First-principles data

Tl₂BiAsSnS₆ (P3, #143) | MACE-MPA-0 (machine-learned potential) | energy of formation -0.3 eV/atom
Si₃Sb₄ (P6₃/m, #176) | vdW-DF-cx (remark: doubtful: it includes the strain energy of another functional's geometry) | energy of formation 0.4 eV/atom
Nb₄S₃Se₃Te₂ (P3m1, #156) | MACE-MPA-0 (machine-learned potential) (remark: doubtful: it includes the strain energy of another functional's geometry) | energy of formation -0.8 eV/atom
In4P2AsN (R3m) | PBE | energy of formation 0.0 eV/atom